DFT results

H_O in low-density a-InGaZnO$_4$ (5.24 g/cm³); DD-PBE0 (remark: a learned potential made the glass; not checked against measurements; leaves out levels buried in the valence band; some of its traps are shallow in r2SCAN, and may ionise in a larger cell); standard deviation over sites of the occupied Kohn-Sham defect level, charge -1 0.42 eV
H interstitial in amorphous In-Zn-O (In:Zn = 5:1); DD-PBE0 (remark: a learned potential made the glass; not checked against measurements; leaves out levels buried in the valence band; some of its traps are shallow in r2SCAN, and may ionise in a larger cell); standard deviation over sites of the filled Kohn-Sham defect level (charge -1, as a hydroxyl beside two trapped electrons) 0.30 eV